Simulation summary

## Ge2BiSbSe6 (No. 8)
mBEEF results
electronic DOS in a window of about ±0.2 eV centered on the Fermi energy: 0.306 states/eV per atom

## ZrIrNiSn (No. 160), +2.4% uniaxial strain along [11-20]
HSE06 results
electronic DOS in a window of about ±0.2 eV centered on the Fermi energy: 0.546 states/eV per atom
average Fermi velocity: 4.454 10⁵ m/s

## Sc2CoGaGe (C2/m), -1.5% uniaxial strain along [100]
PBEsol results
electronic DOS in a window of about ±0.2 eV centered on the Fermi energy: 0.673 states/eV per atom
strain energy E_s: 1.681 meV atom⁻¹
uniaxial stress (tension positive): -2.204 GPa

## Pd4Ag2ZnHg (P4/mmm)
rMS-RPBEl results
electronic DOS in a window of about ±0.2 eV centered on the Fermi energy: 0.278 states/eV per atom

## InAl2NSb2 (No. 8)
LAK results
electronic DOS in a window of about ±0.2 eV centered on the Fermi energy: 0.219 states/eV per atom

## Hf3Ge2 (No. 127), +6.75% shear strain between [001] and [110]
rev-vdW-DF2 results
electronic DOS in a window of about ±0.2 eV centered on the Fermi energy: 0.714 states/eV per atom

## Ca2Ir3As4 (No. 99)
LAK results
electronic DOS in a window of about ±0.2 eV centered on the Fermi energy: 0.334 states/eV per atom

## PtCo3Al4 (P4/mmm)
LDA (VWN) results
electronic DOS in a window of about ±0.2 eV centered on the Fermi energy: 0.345 states/eV per atom

## TiNiCu4Al2 (Pmmm), +2% biaxial strain in the (010) plane
HSEsol results
electronic DOS in a window of about ±0.2 eV centered on the Fermi energy: 0.420 states/eV per atom

## LaGe (lanthanum monogermanide) (No. 194), started as wurtzite
r2SCAN results
electronic DOS in a window of about ±0.2 eV centered on the Fermi energy: 1.500 states/eV per atom
ΔE (vs. Cmcm phase): 555.8 meV atom⁻¹

## Sc2MnNi (No. 123)
r2SCAN results
electronic DOS in a window of about ±0.2 eV centered on the Fermi energy: 0.914 states/eV per atom
average Fermi velocity: 3.510 10⁵ m/s
spin polarisation near the Fermi level: -27.77 %
highest spin moment of any atom: 3.816 Bohr magnetons

## Al5N3PAs (No. 160)
PBEsol results
electronic DOS in a window of about ±0.2 eV centered on the Fermi energy: 0.174 states/eV per atom

## Ti2ReGa2 (P4/mbm)
optB88-vdW results
electronic DOS in a window of about ±0.2 eV centered on the Fermi energy: 0.409 states/eV per atom

## La2Ni2SnSiAs2 (P4mm), +1% biaxial strain in the (001) plane, other dimensions held
HISS+SOC results
electronic DOS in a window of about ±0.2 eV centered on the Fermi energy: 0.432 states/eV per atom

## Zr2Co2Cu (No. 15)
BLYP results
electronic DOS in a window of about ±0.2 eV centered on the Fermi energy: 0.993 states/eV per atom

## Fe3GaCd2 (No. 123)
HSE06 results
electronic DOS in a window of about ±0.2 eV centered on the Fermi energy: 0.338 states/eV per atom
spin polarisation near the Fermi level: -44.07 %
highest spin moment of any atom: 3.165 Bohr magnetons

## AgAu5In2 (No. 25)
PBEsol results
electronic DOS in a window of about ±0.2 eV centered on the Fermi energy: 0.312 states/eV per atom

## V7Ir (No. 229)
LDA results
electronic DOS in a window of about ±0.2 eV centered on the Fermi energy: 1.192 states/eV per atom
VRH shear modulus G: 58.95 GPa
Hill Young's modulus E_H: 163.4 GPa
elastic tensor component C11: 379.6 GPa
elastic tensor component C12: 168.2 GPa
elastic tensor component C44: 39.03 GPa

## MnPtGe (No. 194)
LDA results
electronic DOS in a window of about ±0.2 eV centered on the Fermi energy: 0.687 states/eV per atom
spin polarisation near the Fermi level: -18.33 %
highest spin moment of any atom: 3.088 Bohr magnetons
local orbital moment on the most magnetic species: 0.019 Bohr magnetons

## Sc5FePd4 (No. 123)
HISS results
electronic DOS in a window of about ±0.2 eV centered on the Fermi energy: 0.379 states/eV per atom

## YCoC (No. 131)
r2SCAN results
electronic DOS in a window of about ±0.2 eV centered on the Fermi energy: 0.452 states/eV per atom
spin polarisation near the Fermi level: -20.46 %
VRH shear modulus G: 66.38 GPa
Hill Young's modulus E_H: 169.6 GPa
elastic tensor component C11: 283.9 GPa
elastic tensor component C12: 57.61 GPa

## Nb2V3Mo (No. 166)
r2SCAN results
electronic DOS in a window of about ±0.2 eV centered on the Fermi energy: 0.705 states/eV per atom

## Mn2Au4Zn3 (No. 12)
HSE06 results
electronic DOS in a window of about ±0.2 eV centered on the Fermi energy: 0.264 states/eV per atom
spin polarisation near the Fermi level: -12.96 %
highest spin moment of any atom: 4.511 Bohr magnetons

## Ti3TaTl2C2 (P3m1)
PBEsol results
electronic DOS in a window of about ±0.2 eV centered on the Fermi energy: 0.374 states/eV per atom

## Fe3GeO4 (I-42m), at 6 GPa
OFR2 results
remark: not the ground state
electronic DOS in a window of about ±0.2 eV centered on the Fermi energy: 0.461 states/eV per atom
spin polarisation near the Fermi level: -99.96 %
highest spin moment of any atom: 3.612 Bohr magnetons

## Pt4Ni (No. 139)
PBEsol results
electronic DOS in a window of about ±0.2 eV centered on the Fermi energy: 1.656 states/eV per atom
highest spin moment of any atom: 0.617 Bohr magnetons

## Fe2CrCSn (No. 123)
LDA results
electronic DOS in a window of about ±0.2 eV centered on the Fermi energy: 0.744 states/eV per atom
spin polarisation near the Fermi level: -32.33 %
highest spin moment of any atom: 1.554 Bohr magnetons

## K2WF6 (No. 189)
PBEsol+SOC results
electronic DOS in a window of about ±0.2 eV centered on the Fermi energy: 0.613 states/eV per atom

## Ti3MoZn2 (No. 65)
LDA results
electronic DOS in a window of about ±0.2 eV centered on the Fermi energy: 0.950 states/eV per atom

## Co4PtAl5 (No. 123)
optB88-vdW results
electronic DOS in a window of about ±0.2 eV centered on the Fermi energy: 0.355 states/eV per atom

## MnHgSSe (No. 156)
PBEsol results
remark: not the ground state
electronic DOS in a window of about ±0.2 eV centered on the Fermi energy: 0.077 states/eV per atom
spin polarisation near the Fermi level: 36.68 %
highest spin moment of any atom: 4.250 Bohr magnetons

## Ca2CuRh3 (No. 166)
WC results
electronic DOS in a window of about ±0.2 eV centered on the Fermi energy: 0.988 states/eV per atom